First-principles data

An isolated sheet of PtSe8Sn2Zr (space group P2/m) (2 layers) was studied in PET-MAD-S 1.6+D3(BJ) (machine-learned potential), where its energy of cleavage equals 0.33 J/m².
Within r²SCAN+D3(BJ), a sheet of Ga2TeSe (space group P-3m1) (1 layer) is found to have an energy of cleavage of 0.26 J/m².
An isolated sheet of orthorhombic germanium monosulfide (space group Pnma) (2 layers) was studied in rev-vdW-DF2 (remark: doubtful), where its energy of cleavage equals 0.50 J/m².
An isolated sheet of SeTeTi (space group P3m1) (2 layers) was studied in PBE+D3(BJ), where its energy of cleavage equals 0.60 J/m².